First-principles data

Calculations on the reaction O-Ni(iPr-amd)* + H2O + H2O → O-Ni(OH)* + HiPr-amd + H2O (co-reactant's ligand exchange; following O-H* + Ni(iPr-amd)2 → O-Ni(iPr-amd)* + HiPr-amd; the grafted Ni is bonded to one O and one OH of the surface; iPr-amd = N,N'-diisopropylacetamidinato) on hydroxylated α-cristobalite SiO2(101) with 4.9 single silanols per nm² (surface cell area 1.63 nm²) with transition-state theory on rev-vdW-DF2//r²SCAN+rVV10 (remark: r2SCAN+rVV10 missed its lab check on barriers; a higher saddle may lie on the way; a spin crossing wasn't calculated; the products lie above the transition state; the reference surface isn't in its lowest form; the reference surface relaxed to a lower form) yield a common logarithm of the rate constant in s⁻¹ for the adsorbed reactant to cross the barrier at 100 °C of -1.3, a common logarithm of the rate constant in s⁻¹ for the adsorbed reactant to cross the barrier at 200 °C of 1.8, a common logarithm of the rate constant in s⁻¹ for the adsorbed reactant to cross the barrier at 300 °C of 3.8 and a common logarithm of the rate constant in s⁻¹ for the adsorbed reactant to cross the barrier at 400 °C of 5.2.
Calculations on the reaction N-H* + Ni(acac)2 → N-Ni(acac)* + Hacac (first ligand exchange) on β-Si3N4(0001) with mixed NH2 (6.0 per nm²) and NH (6.0 per nm²) termination (surface cell area 1.50 nm²) with transition-state theory on HSE06-D3(BJ)//r²SCAN+rVV10 (remark: r2SCAN+rVV10 missed its lab check on barriers; a spin crossing wasn't calculated; the products lie above the transition state) yield a common logarithm of the rate constant in s⁻¹ for the adsorbed reactant to cross the barrier at 100 °C of -11.9, a common logarithm of the rate constant in s⁻¹ for the adsorbed reactant to cross the barrier at 200 °C of -6.6, a common logarithm of the rate constant in s⁻¹ for the adsorbed reactant to cross the barrier at 300 °C of -3.2 and a common logarithm of the rate constant in s⁻¹ for the adsorbed reactant to cross the barrier at 400 °C of -0.8.